AlW5 (C2/m) | WC | average DOS within approximately ±0.2 eV of the Fermi level: 0.535 states/eV per atom
W2VSe4Te2 (P3m1) | r2SCAN | average DOS within approximately ±0.2 eV of the Fermi level: 0.073 states/eV per atom | spin polarization P close to the Fermi level: -85.71 % | highest spin moment of any atom: 1.104 Bohr magnetons
Ti2O (P4_2/mnm), lattice parameters set to Zr2O values | r2SCAN | average DOS within approximately ±0.2 eV of the Fermi level: 0.893 states/eV per atom
MgFe2MnN (P4/mmm), ε_biax = -1% in the (001) plane | HSE06 | average DOS within approximately ±0.2 eV of the Fermi level: 0.214 states/eV per atom | spin polarization P close to the Fermi level: -72.33 % | highest spin moment of any atom: 3.136 Bohr magnetons
AlIn4N3As2 (Cm) | r2SCAN | average DOS within approximately ±0.2 eV of the Fermi level: 0.064 states/eV per atom
Al5Rh4Ti (P4/mmm), ε_biax = -1.5% in the (001) plane | MS-B86bl | average DOS within approximately ±0.2 eV of the Fermi level: 0.308 states/eV per atom | energy difference ΔE with respect to the unstrained lattice: 5.104 meV atom⁻¹ | mean in-plane normal stress in the tension-positive convention: -3.760 GPa
BaPt3Cu2 (P6/mmm), -2.4% uniaxial strain along [0001] | PBEsol | average DOS within approximately ±0.2 eV of the Fermi level: 0.575 states/eV per atom | energy difference ΔE with respect to the unstrained lattice: 6.569 meV atom⁻¹ | axial stress under uniaxial loading (tensile positive): -4.282 GPa
GaNi5P (P4/mmm) | r2SCAN | average DOS within approximately ±0.2 eV of the Fermi level: 0.174 states/eV per atom | Voigt–Reuss–Hill shear modulus: 99.72 GPa | aggregate Young's modulus Y (VRH): 257.8 GPa | elastic constant C11: 314.4 GPa | elastic constant C12: 159.1 GPa | elastic constant C13: 149.7 GPa
PdNi5 (P4/mmm), NSP calculation | HSE06 | average DOS within approximately ±0.2 eV of the Fermi level: 1.190 states/eV per atom
SnCuSb2 (I-42d), ε_biax = -1.5% in the (001) plane | r2SCAN | average DOS within approximately ±0.2 eV of the Fermi level: 0.502 states/eV per atom | energy difference ΔE with respect to the unstrained lattice: 1.572 meV atom⁻¹ | mean in-plane normal stress in the tension-positive convention: -0.581 GPa
Mn2NiMoO6 (R3) | AM05 | average DOS within approximately ±0.2 eV of the Fermi level: 0.484 states/eV per atom | spin polarization P close to the Fermi level: -64.00 % | highest spin moment of any atom: 4.033 Bohr magnetons
SnTi2 (P6_3/mmc) | LDA | average DOS within approximately ±0.2 eV of the Fermi level: 0.605 states/eV per atom
SnNi3 (P6_3/mmc), -2% uniaxial deformation along [0001] | PBEsol (remark: doubtful: the average over energy may be far from the value at the Fermi level itself, and can even change the other way) | average DOS within approximately ±0.2 eV of the Fermi level: 0.594 states/eV per atom
Li3Nb4 (P6/mmm) | PBEsol | average DOS within approximately ±0.2 eV of the Fermi level: 1.038 states/eV per atom
ZnCe3N (P4/mmm) | r2SCAN | average DOS within approximately ±0.2 eV of the Fermi level: 1.766 states/eV per atom
NiSi (C2/m) | HISS | average DOS within approximately ±0.2 eV of the Fermi level: 0.194 states/eV per atom
Sr2MgPBi (P4/mmm) | TM | average DOS within approximately ±0.2 eV of the Fermi level: 0.098 states/eV per atom
Pt2CoMo (P4/mmm) | MS1 | average DOS within approximately ±0.2 eV of the Fermi level: 0.821 states/eV per atom | average electron speed at the Fermi level: 3.291 10⁵ m/s | spin polarization P close to the Fermi level: 20.59 % | highest spin moment of any atom: 1.770 Bohr magnetons
AuMgSrSi2 (I-4m2) | r2SCAN+rVV10 | average DOS within approximately ±0.2 eV of the Fermi level: 0.223 states/eV per atom
ReSTe (P-6m2) | r2SCAN+rVV10 | average DOS within approximately ±0.2 eV of the Fermi level: 0.806 states/eV per atom
CoFeTaTi (F-43m), ε_biax = -1% in the (001) plane | PBEsol | average DOS within approximately ±0.2 eV of the Fermi level: 0.898 states/eV per atom | average electron speed at the Fermi level: 3.057 10⁵ m/s | spin polarization P close to the Fermi level: 34.15 % | highest spin moment of any atom: 0.987 Bohr magnetons | spin-orbit-induced magnetic anisotropy energy (positive for an easy axis): -0.020 meV atom⁻¹ | MCA energy density (+ easy axis, − easy plane): -0.238 MJ/m³
PdAs2O6 (P-31m), ε_biax = +1% in the (10-10) plane | PBEsol | average DOS within approximately ±0.2 eV of the Fermi level: 0.443 states/eV per atom | energy difference ΔE with respect to the unstrained lattice: 1.439 meV atom⁻¹ | mean in-plane normal stress in the tension-positive convention: 2.313 GPa
PdPt2IrSi4 (Pm), ε_biax = +1% in the (010) plane | PBEsol | average DOS within approximately ±0.2 eV of the Fermi level: 0.228 states/eV per atom | energy difference ΔE with respect to the unstrained lattice: 2.244 meV atom⁻¹ | mean in-plane normal stress in the tension-positive convention: 2.212 GPa
PbGa2Fe5 (I4/mmm) | TASK | average DOS within approximately ±0.2 eV of the Fermi level: 0.565 states/eV per atom | spin polarization P close to the Fermi level: -59.03 % | highest spin moment of any atom: 2.958 Bohr magnetons